Calculated properties

- AgBiW2O8 in I-4: r2SCAN meta-GGA ε_s 39.2